DFT results

Q: What does r2SCAN ΔSCF give for a Ga atom (with a share of the trapped electrons; neighbours O at 1.87, 1.87 and 1.88 Å; nearest metal In at 2.60 Å; 3.42 Å from the defect) at interstitial H (charge -1; as a hydroxyl; nearest metals Zn at 2.3 Å, In at 2.6 Å, Zn at 2.9 Å, In at 2.9 Å and Ga at 2.9 Å) in low-density amorphous structure of InGaZnO4 at 5.53 grams per cubic centimetre (remark: not checked against measurements; a learned potential made the glass; metals trap two of the electrons, and in HSE06 such forms are almost never as stable as charge +1; without the cell's charged background, about 0.2 eV higher per unit of positive charge)?
A: The core-level Ga 2p binding-energy shift (relative to its element's mean in the defect-free film) is -0.29 eV.

Task: estimate the r2SCAN result for Zr_Si in alpha-quartz SiO2 in P3221, No. 154 (charge state 0) (remark: such values missed their lab check).
Answer: initial-state O 1s binding-energy shift from the perfect crystal (one atom 3.9 Å from the defect's centre) -0.01 eV

Task: estimate the r2SCAN+rVV10 result for H2 adsorbed on a full inhibitor layer of acetic acid (bound by AcOH → C2H3O2* + ½ H2; 7.6 per nm²) on clean ruthenium (0001) surface (1.57 nm² supercell) (remark: includes a rearrangement of the surface).
Answer: shortest distance from the molecule's H to the surface's Ru 1.78 Å, elongation of the molecule's most stretched H-H bond on adsorption 13 % and net Bader charge of the adsorbed molecule 0.04 e